Compound	Case	Theory	Remark	Result
a-SiO2 (4.1 OH/nm²)	reaction MoF6 → MoF5* + F* at a full inhibitor layer of bis(dimethylamino)dimethylsilane (bound by SiMe2(NMe2)2 + H* → SiC4H12N* + C2H7N; 2.1 per nm²), in-plane cell area 1.45 nm², pressure of the gas 10 Pa	transition-state theory on rev-vdW-DF2//r2SCAN+rVV10	not checked against measurements; one patch of a glass that a learned potential made; the slab has a lower form; with estimated vibrations	decadic logarithm of the rate coefficient in s⁻¹ for reaction out of the adsorbed state at 400 °C -3.6
amorphous Si3N4 with surface densities of 4.3 NH2 and 4.3 NH per nm²	reaction N-H* + HfCl4 → N-HfCl3* + HCl at a full inhibitor layer of benzoic acid (bound by PhCOOH + NH2* → C7H5O2* + NH3; 4.3 per nm²), in-plane cell area 1.16 nm², pressure of the gas 10 Pa	transition-state theory on HSE06-D3(BJ)//r2SCAN+rVV10	not checked against measurements; from a constrained structure, not a true saddle; its edge-sharing tetrahedra may be unusually reactive; one patch of a glass that a learned potential made; the slab has a lower form; with estimated vibrations	decadic logarithm of the rate coefficient in s⁻¹ for reaction out of the adsorbed state at 250 °C -19.8
bare Ru(0001) surface	reaction HfCpCl3 → Hf(C5H5)Cl2* + Cl* (HfCpCl3 = trichloro(cyclopentadienyl)hafnium) at a full inhibitor layer of acetylacetone (enol) (bound by Hacac → C5H7O2* + ½ H2; 2.5 per nm²), in-plane cell area 1.57 nm², pressure of the gas 10 Pa	transition-state theory on optB88-vdW//r2SCAN+rVV10	not checked against measurements; from a constrained structure, not a true saddle; the inhibitors move aside, over an unknown barrier; the top may be a constrained point on the way into the layer; with estimated vibrations	decadic logarithm of the rate coefficient in s⁻¹ for reaction out of the adsorbed state at 250 °C 2.0
bare Cu(111)	reaction HfCp2Me2 → HfC11H13* + CH3* (HfCp2Me2 = bis(cyclopentadienyl)dimethylhafnium), 0.88 nm² cell, gas at 10 Pa	transition-state theory on rev-vdW-DF2//r2SCAN+rVV10	this method missed its lab check on sticking probabilities; from a constrained structure, not a true saddle; with estimated vibrations	decadic logarithm of the rate coefficient in s⁻¹ for reaction out of the adsorbed state at 250 °C 4.3